1. perovskite GaLuO3: r²SCAN formation energy -2.97 eV/atom
2. Si16C17 (space group P31m, No. 157): r²SCAN formation energy -0.24 eV/atom
3. K2SnSi3O9·H2O (space group P21/c, No. 14): r²SCAN formation energy -2.40 eV/atom
4. benitoite-type BaSi4O9: HSE06 formation energy -2.98 eV/atom
5. Lu4Hf3O12 (space group P-1): PBE0 formation energy -3.69 eV/atom
6. LiSc(OCN)2(OH)2 (space group Cm, No. 8): HSE06 formation energy -1.41 eV/atom
7. Bi2GaO5 (space group C2/c): r²SCAN formation energy -1.39 eV/atom
8. Hg3SeS2 (space group C2, No. 5): r²SCAN formation energy -0.24 eV/atom
9. SnMgDy (space group I4/mmm, No. 139): r²SCAN formation energy -0.67 eV/atom
10. half-Heusler BiRhHf: r²SCAN+rVV10 formation energy -0.74 eV/atom
11. NaN3 (space group Pa-3, No. 205): r²SCAN formation energy -0.11 eV/atom [observed: NaN3 (R-3m): formation enthalpy 21.7 kJ/mol, or 0.0562 eV/atom (298.15 K)]
12. InBe2AgTe4 (space group I-42m, No. 121): HSE06 formation energy -0.40 eV/atom
13. MnThSbN (space group P4/nmm, No. 129): r²SCAN formation energy -1.26 eV/atom
14. V2S5 (space group P1, No. 1): r²SCAN formation energy -0.85 eV/atom
15. Mg4Cu4Sn3Ge (space group P-43m): r²SCAN formation energy -0.17 eV/atom
16. Sc2Te3 (space group Immm): HSE06+D3 formation energy -1.41 eV/atom
17. ordered HgAs0.75P1.25 (space group P1, No. 1): r²SCAN+rVV10 formation energy 0.02 eV/atom
18. W7Te6S8 (space group P-6, No. 174): r²SCAN+rVV10 formation energy -0.54 eV/atom
19. In2HgTe3Se (space group P212121, No. 19), no spin: r²SCAN+rVV10 formation energy -0.40 eV/atom
20. ordered KAs0.5P0.5 (space group P212121, No. 19): HSE06 formation energy -0.47 eV/atom
21. Bi2AgLiO4 (space group Iba2, No. 45): optB86b-vdW formation energy -1.20 eV/atom
22. In6CdAs4Se4 (space group F-43m, No. 216): r²SCAN+rVV10 formation energy -0.49 eV/atom
23. ordered In0.5Al0.5Sb (space group Pna21, No. 33): r²SCAN+rVV10 formation energy -0.21 eV/atom
24. BiYO3 (space group R3c, No. 161): HSE06 formation energy -2.37 eV/atom